{"compound": "Pt2Pd", "space_group": "I4/mmm", "system": "(110) surface, 3.9 Å film", "method": "r²SCAN", "surface formation energy [J m-2]": 2.02}
{"compound": "orthorhombic CoTiSr4O8", "space_group": "Cmmm", "system": "neutral O self-interstitial, supercell size: 28 atoms", "method": "r²SCAN+rVV10", "remark": "doubtful", "total magnetization of the cell [μB]": 2}
{"compound": "orthorhombic Ni5Sc", "space_group": "Cmmm", "method": "r²SCAN", "DOS near EF (about ±0.4 eV) [states/eV per atom]": 0.885, "near-EF spin polarization [%]": -44.72, "largest local magnetic moment (spin contribution) [μB]": 0.455}
{"compound": "tetragonal beryllium hydride (BeH2)", "space_group": "I-42d", "system": "(110) surface plane, 5.6 Å thick", "method": "PET-OMat-S (machine-learned potential)", "surface formation energy [J m-2]": 0.94}
{"compound": "rhombohedral Al4Cu (11-20) surface", "space_group": "R-3m", "system": "11.2 Å thick", "method": "HISS", "DOS near EF (about ±0.2 eV) [states/eV per atom]": 0.325}
{"compound": "orthorhombic Mg4Te3S", "space_group": "Amm2", "method": "PET-MAD-S 1.6+D3(BJ) (machine-learned potential)", "remark": "doubtful: the cell and its end members may not have kept one structure", "ΔE_mix vs. P42/mnm MgTe and P42/mnm MgS [meV/atom]": 35.91}
{"compound": "orthorhombic silver metagermanate (Ag2GeO3)", "space_group": "Cmc2_1", "system": "(100) surface plane, 14.5 Å thick", "method": "PBEsol", "electron affinity [eV]": 5.34}
{"compound": "tetragonal Ti5Te4", "space_group": "I4/m", "system": "Hf dopant on a Ti site (7-fold site), substituted fraction x = 1/15", "method": "r²SCAN", "ΔE_sub [eV]": 0.19}